First-principles data

We ran r2SCAN+SOC on NbMo4Pt2Cu in P-4m2 and found that its formation energy from the elements is -0.1 eV per atom.
When In2SeBr2Cl2 in No. 69 is calculated with DFT (LDA), the formation energy from the elements is -0.6 eV per atom.
When CdZn2Te3 in No. 20 is calculated with DFT-PBEsol, the formation energy from the elements is -0.4 eV per atom.
When MgIr3 in No. 44 is calculated with DFT (LDA), the formation energy from the elements is -0.3 eV per atom.